DFT results

Within DFT-r2SCAN, P42/mnm SnO2 with [Te_Sn] = 1.1×10²¹ cm⁻³ (4.17% of Sn sites) (neutral dopants arranged periodically, fixed undoped r2SCAN cell, without spin-orbit interaction) (remark: not checked against measurements; one dopant per cell can't show mixed charge states) is found to have a number of itinerant carriers in the host bands per dopant of 0.00. Within RPBE on rescaled r2SCAN geometries, a free-standing [100] nanowire (d = 0.78 nm) of trimolybdenum silicide in Pm-3n, #223 (wire stoichiometry Mo12Si4, 16 atoms in the 1D unit cell, temperature 300 K, axial current flow) (remark: not checked against measurements) is found to have a ballistic conductance of 5.45 G₀, an area-specific ballistic conductance G_bal/A of 0.870 ×10¹⁵ S/m², a ballistic conductance per unit area relative to bulk of 1.08, a conductivity normalised by its bulk value at the same constant τ of 0.642 and a G↑/(G↑ + G↓) in the ballistic limit (↑ = majority spin) of 46 %. Zr(NMe2)4 adsorbed on bare monoclinic HfO2(001) (molecular adsorption, coverage 0.95 nm⁻²) was studied in RPBE-D3//r2SCAN+rVV10 (remark: not checked against measurements; partly dissociated, with a bond stretched by over 18%; the clean slab may have lower forms), where its E_slab+ads − E_slab − E_ads,free equals -4.32 eV. a shorted thin-film capacitor of wurtzite-structured Al0.67Sc0.33N(0001) with Ti-terminated TiN(111) as top and bottom electrodes (8 cation planes thick, ordered alloy with zigzag chains of the rarer cation, rock-salt TiN strained to fit the film, abrupt single-domain model, with 1 N removed and 1 O added for each outermost cation at its top interface, polarized away from the top interface) was studied in PBEsol on r2SCAN+rVV10 geometries (remark: not checked against measurements; the electrode is strained by up to 5.6%), where its top-interface CBO shift from the stoichiometric-interface value equals 0.27 eV. The reaction S-S + CH3OH → S-OCH3 + H-S of one molecule with one S-S bond in GeS2 in non-crystalline form (scissile homonuclear S–S bond of 2.06 Å, picked for low TS energy, attacked S bound to 1 S and 1 Ge, leaving S bound to 1 S and 1 Ge at an angle of 100° to the bond) was studied in rev-vdW-DF2 on r2SCAN+rVV10 geometries (remark: barely checked against measurements; a learned potential made the glass; other bonds change too; probably about 0.2 eV too low, to judge by coupled cluster on molecules; the highest of 2 saddles; a higher saddle may lie on the way), where its relative TS energy ΔETS (w.r.t. the gas-phase reactant and guest-free glass) equals 2.20 eV and its reaction barrier measured from the molecule's most stable state beside the bond equals 2.81 eV. W at the coincidence interface of Mo(001) with TiN(001) (substituting for Mo 3.1 Å from the interface plane, one solute atom per 0.79 nm², matched at 8:9 surface cells, rotated by 45°, TiN strained by -0.7% and -0.7%) was studied in DFT-r2SCAN (remark: not checked against measurements; an idealized interface, with no sites tried inside the TiN), where its solute binding energy relative to a substitutional site in bulk Mo, negative if bound equals 0.15 eV. Interstitial W in 4H-SiC in P63mc (4H polytype, charge +4) was studied in DFT-r2SCAN (remark: such values missed their lab check; the frozen core may make Si's shifts 10 to 20% too large), where its Si 2p binding energy shift relative to defect-free bulk in the initial-state approximation (single atom 2.3 Å from the defect centre) equals 2.21 eV, its initial-state Si 2p core-level shift (CLS) in binding energy vs. pristine bulk, mean over 2 atoms 2.4 Å from the defect centre equals 2.34 eV, its initial-state Si 2p core-level shift (CLS) in binding energy vs. pristine bulk, mean over 2 atoms 2.5 Å from the defect centre equals 2.21 eV, its Si 2p binding energy shift relative to defect-free bulk in the initial-state approximation (single atom 2.8 Å from the defect centre) equals 1.73 eV and its Si 2p binding energy shift relative to defect-free bulk in the initial-state approximation (single atom 3.6 Å from the defect centre) equals 1.54 eV. Within DFT-PBEsol, Mo at the Σ5 (001) twist grain boundary in fcc Ir (one solute atom per 0.74 nm²) (remark: only its sign in r2SCAN was checked against measurements) is found to have an effect of solute on work of separation, per solute atom, Rice-Wang (positive = cohesion-enhancing, negative = embrittling), ground-state solute site on either fracture surface of -0.10 eV. Within r2SCAN-D4//ωB97X-D3(BJ), the gas-phase abstraction Co(Me-amd)2 + H → Co(CH3NC(CH2)NCH3)(Me-amd) + H2 (Me-amd: N,N'-dimethylacetamidinate) (remark: the same calculation in ωB97M-V missed its lab check on activation energies) is found to have an activation enthalpy at 298 K (from separated reactants, quintet path) of 2.8 kJ/mol. The ligand transfer F* + BFCl2 → Cl* + BF2Cl, which hands Cl to a top Li atom (originally bonded to 5 F) on LiF(100) (1.18 nm² cell) was studied in r2SCAN+rVV10 (remark: the saddle covers only a later part of the step), where its ZPVE correction to the activation barrier from the adsorbed state equals 0.01 eV and its ZPVE correction to the saddle-point energy relative to isolated reactants equals 0.02 eV. Within RPBE//rev-vdW-DF2, an adlayer of NiCp on Al-terminated NiAl(100) (1.49 nm² surface supercell) (remark: not checked against measurements; a forced packing, past saturation) is found to have an adsorbate formation energy averaged over the layer, 5.4 nm⁻², with chemical potentials set by Ni(s), CH4(g) and H2(g) of 6.77 eV. Within DFT-r2SCAN, P21/c monoclinic ZrO2 with cation-site V (6.25%) and anion-site N (3.12%) (fully relaxed, single Zr30V2O62N2 SQS) (remark: not checked against measurements) is found to have a direction-averaged optical permittivity of 5.03. Within PBE0-D3(BJ)//ωB97X-D3(BJ), the gas-phase ion-pair formation e⁻ + AsH(NEt2)2 → AsH(NEt2)⁻ + NEt2⁺ (rearranged) + e⁻ (remark: not checked against measurements) is found to have a thermochemical threshold at 0 K of 6.39 eV. Within rev-vdW-DF2//r2SCAN+rVV10, the reaction OH* + H2O2 → OOH* + H2O (surface group's replacement) on hydroxylated α-phase Al2O3(0001) at 15.3 bridging OH per nm² (1.37 nm² surface cell) (remark: not checked against measurements) is found to have an energy of adsorption of the unreacted species (exothermic taken as negative) of -0.77 eV and a final-state energy with the by-product desorbed, referenced to the isolated reactants (best site found) of -0.36 eV. He(i) diffusion in nickel disilicide in Fm-3m, #225 (via a kick-out step in which He replaces a lattice Si atom) was studied in RPBE + harmonic transition-state theory on rescaled r2SCAN geometries and vibrations (remark: not checked against measurements; a lower path may have been missed), where its log10 of the diffusion coefficient in m²/s at 100 °C equals -44.7, its log10 of the diffusion coefficient in m²/s at 400 °C equals -27.1, its log10 of the diffusion coefficient in m²/s at 800 °C equals -18.9, its Arrhenius activation energy Ea of diffusion at 400 °C equals 2.93 eV and its log10 of the diffusion pre-exponential factor D0 (m²/s) at 400 °C equals -5.2. The reaction O-SiH(NMe2)2* + OH → O-SiH(NMe2)(OH)* + NMe2 (ligand's substitution by a radical; following O-H* + SiH(NMe2)3 → O-SiH(NMe2)2* + HNMe2; the grafted Si is bonded to one O of the surface) on (101)-oriented alpha-cristobalite SiO2 with a silanol number of 4.9 OH/nm2 (all single silanols) (1.63 nm² surface cell) was studied in HSE06-D3(BJ)//r2SCAN+rVV10 with a ωB97M-V cluster correction (remark: not checked against measurements; a higher saddle may lie on the way), where its transition-state energy relative to the separated reactants equals -1.63 eV, its reverse activation energy relative to the adsorbed products equals 0.52 eV and its overall energy barrier including desorption (largest rise from any state to a subsequent one) equals 0.73 eV.